Calculated properties

* Al₂HgGeSb₄ (I-42m, #121): r²SCAN elastic shear modulus 28 GPa, elastic modulus 72 GPa